| crystal | space group | system | functional | mean distance to the nearest neighbour [Å] | shortest distance from Mn to its first shell of neighbours [Å] | longest distance from Mn to its first shell of neighbours [Å] |
|---|---|---|---|---|---|---|
| MnFePtNi9 | P4mm | +4.5% shear strain between [001] and [110] | PBEsol | 2.439 | 2.440 | 2.534 |